Simulation summary

AlPt2Hf2Sb (I-42d) / mTASK / mean electron mass 0.71 electron masses
TiPtAl (P63/mmc) / PET-OMat-S (machine-learned potential) / volume 15.5 Å³ per atom
SnAl2Rh2 (P-3m1) / DFT (PBEsol) / density of states within about 0.2 eV of the Fermi level 0.424 states/eV per atom
GaIn2P2As (Cm) / DFT (PBEsol) / hole mass (harmonic mean over directions) 0.083 m_e / shear modulus (Hill average) 35.15 GPa / Young's modulus (Hill average) 89.81 GPa / Poisson's ratio (Hill average) 0.278 / Vickers hardness (empirical estimate) 5.307 GPa